{"formula": "(211)-oriented Cu3AsTe4 surface", "sg": "P-43m", "xc": "r2SCAN+rVV10", "γ_surf [J/m²]": 0.5}
{"formula": "iron scandium aluminum oxide FeSc2AlO6", "sg": "P-6m2", "xc": "r2SCAN+U", "bulk modulus [GPa]": 202}
{"formula": "iron oxide Fe2O3", "sg": "C2/m", "xc": "r2SCAN+U", "calculated density [g/cm^3]": 4.81, "experimental value": "Fe2O3 (hematite, R-3c): density = 5.25 g/cm³"}
{"formula": "NaOsO3", "sg": "R-3", "xc": "r2SCAN meta-GGA", "magnetic moment [μB/atom]": 0.0}
{"formula": "Co2Rh4Be3Al2", "sg": "I4/mmm", "xc": "DFT (PBEsol)", "bulk modulus [GPa]": 210}
{"formula": "neodymium palladium antimonide Nd2Pd3Sb4", "sg": "P-4m2", "xc": "r2SCAN+rVV10", "remark": "4f levels left out", "calculated Eg [eV]": 0.0}
{"formula": "Sr3Co2O5(OH)2·2H2O", "sg": "C2", "xc": "r2SCAN+U+rVV10", "volume per atom [Å^3/atom]": 11}
{"formula": "Na9ZnMn2O3F9", "sg": "R3m", "xc": "r2SCAN+U", "magnetic moment [μB/atom]": 0.0}